Calculated properties

RPBE//r²SCAN+rVV10 predicts that the reaction OH* + NH3 → NH2* + H2O (surface group's replacement) on hydroxylated anatase TiO2(001), OH_t density = 4.7 nm⁻² (t = terminal) (surface supercell of 1.28 nm²) (remark: not checked against measurements; a barrierless path may exist; the barrier may be largely the molecule's release from another site) has a transition-state energy relative to the adsorbed state of 1.43 eV, a transition state energy with respect to the isolated reactants of 1.24 eV, a backward barrier from the adsorbed products of 0.06 eV and an Ea,overall incl. desorption (largest energy increase from any state to a later one) of 1.43 eV.
BEEF-vdW on rescaled rev-vdW-DF2 geometries predicts that Mg in place of one Si atom 0.4 Å below the Sc-terminated ScSi(010) surface (axes c < a < b) (remark: the same calculation in rev-vdW-DF2 missed its lab check on pure metals) has an E_f(Mg_Si) with respect to solid Mg and Si of 1.81 eV and a segregation energy ΔE_seg referenced to a like site 5.4 Å beneath the surface (negative values favour this site) of -0.59 eV.
r2SCAN meta-GGA predicts that an additional B atom in a-TiN (in one cell, at the highest saddle of the easiest endless path, with nearby atoms N 1.37, Ti 2.05, Ti 2.07, Ti 2.14 Å away) (remark: a learned potential made the glass) has an imaginary vibrational frequency of B in the fixed host, lowest of three modes of 50 cm-1, a vibrational wavenumber of B in the frozen host (intermediate of three modes) of 799 cm-1 and a frequency of the highest of three localized B vibrations with the host held fixed of 1060 cm-1.
r²SCAN on HSE06 geometries gives the Hf_Ge defect in α-quartz GeO2 (charge +1, spin 1/2, about C1 symmetry, nucleus: Ge with 4 O at 1.71 to 1.85 Å, 1.85 Å from the atom with the most spin) a germanium-73 quadrupole coupling constant (QCC) of -53.4 MHz and a local spin population from Voronoi analysis of -0.011 electrons.
ωB97X-D3(BJ) gives the gas-phase ligand-exchange reaction CrO2Cl2 + SiH2I2 → CrO2ClI + SiH2ClI a r(Cr–Cl) of the reacting bond in the first reactant of 2.11 Å, a MBO of the reacting Cr–Cl bond in reactant 1 of 1.05, a Hirshfeld charge q_Cr in reactant 1 of 0.70 e, a bond distance d(Si–I) (reactant 2, reacting bond) of 2.41 Å, a Mayer bond order in reactant 2 of the Si–I bond involved in the reaction of 1.18 and a Hirshfeld (stockholder) charge of silicon in the second reactant of 0.24 e.
rev-vdW-DF2 predicts that the reaction Ru(CH3CH(CH2)CH3)Cl(CO)3* → RuCl(CO)3* + CH3CH(CH2)CH3* on Al/Ru-terminated RuAl(110) (remark: this method missed its lab check; a ligand is bound by another atom than usual; only an estimate, as no saddle converged) has an activation energy from the adsorbed reactant of 1.74 eV.
harmonic transition-state theory on optB88-vdW//rev-vdW-DF2 predicts that the reaction CoCp(CO)2* → CoCp(CO)* + CO* on Co/Si-terminated CoSi(100) precovered with 5.1 CH3 per nm² (A = 1.56 nm²) (remark: the same calculation in rev-vdW-DF2 missed its lab check on clean surfaces' barriers; may be too fast, as any rise to the separated fragments isn't counted) has a log10 of the forward rate constant in s⁻¹ at 200 °C of 2.4, a log10 of the forward rate constant in s⁻¹ at 300 °C of 4.3, a log10 of the forward rate constant in s⁻¹ at 400 °C of 5.7 and a decadic logarithm of the reactive sticking coefficient at 300 °C in the absence of blocking by the layer of 0.0.
ωB97X-D3(BJ) predicts that gaseous LaCl3(CO) (name: carbonyltrichlorolanthanum) has a centre-to-ligand La–Cl distance of 2.605 Å, a La–C distance of 2.813 Å, a smallest C–La–Cl valence angle of 83 degrees, a largest angle subtended at La by C and Cl of 86 degrees and a θ(Cl–La–Cl) of 119 degrees.
HISS predicts that the N_O–V_O complex in β-Ga2O3 (at O sites with 4 Ga neighbors (average 2.01 Å) and 3 Ga neighbors (average 1.87 Å), spin moment 1 μB in the 0 charge state and 0 μB in the -1 charge state, with the 0 charge state in a metastable structure) (remark: one charge is never the lowest (negative U); the host also self-traps holes; from an extrapolated curve; such barriers missed their lab check, and real ones can be far lower) has a classical thermal barrier for hole capture from the 1D configuration-coordinate model, starting charge state -1 of 0.69 eV.
HSE06 on r²SCAN geometries predicts that C-site Ti impurity at the 30-degree Shockley partial dislocation in cubic C (Fd-3m, No. 227) (Burgers vector 1/6⟨112⟩, line along ⟨110⟩, glide plane (111), core structure: glide set, with its core atoms paired along the line, one defect per 10.1 Å of line) (remark: the same calculation in r2SCAN missed its lab check in Si) has a binding energy to the dislocation (positive = attractive) at a Fermi level 0.07 eV above the VBM of 3.89 eV and a binding energy to the dislocation (positive = attractive) at a Fermi level 5.13 eV above the VBM of 4.94 eV.
HSE06 on r²SCAN geometries predicts that an O atom (bonded to 2 In and 2 Ga; to 2 In and 1 Ga without the defect; 2.49 Å from the defect) at interstitial H (charge -1; as H on metal; nearest metals Ga at 1.7 Å, In at 1.9 Å, Ga at 3.0 Å, Ga at 3.3 Å and In at 3.3 Å) in a-InGaO (In:Ga = 1:2) (remark: such values missed their lab check; a learned potential made the glass; usually not the lowest form at this charge) has a ¹⁷O NMR quadrupolar coupling parameter C_Q of 4.78 MHz.
rev-vdW-DF2 predicts that an ordered monolayer of the phosphonic acid C10H6F17O3P (R-PO(OH)2 → RPO3H* + H*, R = 1H,1H,2H,2H-perfluorodecyl, H* on a surface anion) on clean hexagonal La2O3(0001) slab (2.49 × 10¹⁴ molecules/cm², 1 per cell) (remark: protons moved, so the layer isn't quite the equation's product; includes a rearrangement of the surface) has a total number of gauche linkages in the tails of 0 per cell, an average number of bonds between adsorbate and surface, Nb of 6 per molecule and a mean O_ads–La_surf bond length of 2.68 Å.